NaLaSeS (C2/m, monoclinic); r²SCAN0 (remark: doubtful: it includes the strain energy of another functional's geometry); enthalpy of mixing ΔH_mix from the R-3m end members NaLaSe2 and NaLaS2: 5.910 meV atom⁻¹